First-principles data

Formula; Space group; Method; Absorption of a small sphere in water (400 to 700 nm) [μm²/μm³]; Absorption of a small sphere in water (700 to 1350 nm) [μm²/μm³]
PdPt7Ge2Bi2; I4/mmm; DFT (r2SCAN); 15; 3.2
LaNbRu; P4/nmm; DFT (r2SCAN); 11; 4.9
fluorite-type AuIn2; -; DFT (r2SCAN); 8.3; 4.5
Y3CoAl3Si2; #189; DFT (r2SCAN); 10; 3.7
LuPtIn; P-62m; DFT (r2SCAN); 16; 7.3
Rh2Al8Si; C2/m; DFT (r2SCAN); 7.9; 3.9
Ba2Zn3Al5; #115; DFT (r2SCAN); 14; 5.8
Ca4Pt3Au; #123; DFT (r2SCAN); 28; 4.0
Sr4CrNb3O12; Im-3m; r2SCAN+U; 1.7; 21
RbAu4Ga4; #87; DFT (r2SCAN); 13; 4.0
CoNiSb4; P2/m; DFT (r2SCAN); 8.9; 3.7
PtSnBi3; #12; r2SCAN+rVV10; 11; 3.2
Mg7In2Ga; P3m1; DFT (r2SCAN); 6.8; 4.9
Rb4Au3Cd; #25; DFT (r2SCAN); 16; 8.0
Ba2PdAl; #160; r2SCAN+rVV10; 45; 6.7
ordered Sr2.5Ca0.5Bi2; #12; r2SCAN+rVV10; 9.6; 1.5